Calculated properties

When orthorhombic RhBi [Pnma] is calculated with r2SCAN, the CIELAB lightness is 76, the a* (CIELAB colour) is 1, the b* value is 3 and the chroma C* is 3.